First-principles data

## spinel ZnGa2O4 in Fd-3m
HSE06 hybrid DFT results
net magnetic moment μ: 0.00 μB/atom

## Ca3PbSe4 in Pm-3m
HSE06 hybrid DFT results
calculated lowest direct bandgap: 1.43 eV

## Ca2BaP2 in P-3m1
r2SCAN+rVV10 results
ΔE_f: -1.36 eV atom⁻¹

## SrCa3Si2O8 in P-3m1
r2SCAN meta-GGA results
crystal density: 3.20 g/cm³
cohesive energy per atom: 6.12 eV atom⁻¹

## LuLiO2 in R-3m
r2SCAN meta-GGA results
energy relative to the most stable decomposition products: 76 meV per atom

## Ti7F27 in P1
r2SCAN+U results
ΔE_f: -3.58 eV atom⁻¹

## Ti2FeRh5B2 in P4/mbm, compare: mixture
RPBE against the same mixture results
E_RPBE(compound) − E_RPBE(competing-phase mixture): 58 meV per atom

## Cr3Zr2B14 in P-6m2
r2SCAN meta-GGA results
net magnetic moment μ: 0.00 μB/atom

## Al8Fe4Lu in I4/mmm
DFT (PBE) results
crystal density: 5.44 g/cm³
energy relative to the most stable decomposition products: -35 meV per atom
cohesive energy per atom: 4.37 eV atom⁻¹
DOS at the Fermi level: 0.47 per eV per atom

## Mn2CsF5 in Pmmm
r2SCAN meta-GGA results
maximum magnetic moment on an individual atom: 4.16 Bohr magnetons
μ_0M: 0.00 T
energy advantage of parallel spin alignment over the best alternative arrangement: -38 meV per magnetic atom

## VTaO4 in P2_1/c
r2SCAN+rVV10 results
crystal density: 7.45 g/cm³
energy relative to the most stable decomposition products: 9 meV per atom
cohesive energy per atom: 7.09 eV atom⁻¹

## Au2NaP3 in C2/c
HSE06 hybrid DFT results
calculated lowest direct bandgap: 1.28 eV

## TbKTe4 in P4/nbm
r2SCAN meta-GGA results
crystal density: 5.69 g/cm³
energy relative to the most stable decomposition products: 5 meV per atom

## Cr5As3 in Pnma, compare: mixture
RPBE against the same mixture results
E_RPBE(compound) − E_RPBE(competing-phase mixture): 129 meV per atom

## SbSI in R3
r2SCAN meta-GGA results
ΔE_f: -0.33 eV atom⁻¹
lab value: SbSI (phase not stated): formation enthalpy = -25.4 kcal/mol (vapour pressure measurement)

## AlOs3 in Fm-3m
r2SCAN meta-GGA results
atomic volume: 14.2 Å3/atom

## Rb2ICl2 in Cmmm
DFT (PBE) results
net magnetic moment μ: 0.00 μB/atom

## YPd2Tl in Fm-3m
r2SCAN meta-GGA results
ΔE_f: -0.69 eV atom⁻¹

## Cs2RbAlBr6 in Fm-3m
r2SCAN meta-GGA results
r2SCAN high-frequency relative permittivity: 2.85

## scheelite WSrO4 in I4_1/a
r2SCANh results
atomic volume: 14.6 Å3/atom

## Al2HgTe4 in C2/m
r2SCAN+rVV10 results
calculated monolayer E_g,dir − E_g: 0.12 eV
single-layer E_vac − E_VBM (E_vac − E_F for a metal): 5.39 eV
vacuum level difference across the freestanding monolayer: 0.00 eV
calculated E_g(monolayer) − E_g(bulk): 0.18 eV
net magnetic moment per unit area of a freestanding monolayer: 0 μB per nm²

## Re3S2Br5 in R3
DFT (PBE) results
ΔE_f: -0.48 eV atom⁻¹

## PtKRbC2 in P-3m1
r2SCAN+rVV10 results
atomic volume: 24.5 Å3/atom

## MnBO3 in C2/c
r2SCAN+U results
calculated lowest direct bandgap: 0.62 eV